Simulation summary

compound & symmetry & case & method & remark & top zone-centre optical mode [cm⁻¹] \\
\hline
tetragonal GaIn$_{5}$S$_{8}$ & I$\bar{4}$, tetragonal & at 8 GPa & DFT (r2SCAN) & without LO-TO splitting & 343 \\